monoclinic Y$_2$Zr$_2$N$_3$ (C2/m), (201) facet / r2SCAN / surface energy: 1.70 J/m^2
hexagonal Mo$_4$BS$_8$Cl$_3$ (P-6), (0001) facet / r2SCAN+rVV10 / surface energy: 0.12 J/m^2
tetragonal (SF$_3$)(BF$_4$) (I-4), (112) facet / r2SCAN+rVV10 (remark: perhaps lowered by a distortion) / surface energy: 0.11 J/m^2
HfOS (P213), (110) surface / r2SCAN / surface energy: 1.01 J/m^2
rhombohedral Sn$_4$O$_3$S (R3), (10-11) facet / r2SCAN+rVV10 (remark: may be polar) / surface energy: 0.46 J/m^2
orthorhombic NaAg$_2$TaSeS$_3$ (Pmn2$_1$), (120) facet / r2SCAN+rVV10 (remark: perhaps lowered by a distortion) / surface energy: 0.29 J/m^2
RbAg3Au2 (P6/mmm), (21-30) surface / r2SCAN / surface energy: 0.67 J/m^2
MnCoP4 (P21212), (101) surface, no spin / r2SCAN / surface energy: 2.02 J/m^2